compound & symmetry & functional & remark & density of states within about 0.4 eV of the Fermi level [states/eV per atom] \\
\hline
LiCo2S2O2 & Cm & LAK & - & 0.496 \\
Mg4In8Sb3As & Cm & PBEsol & doubtful & 0.337 \\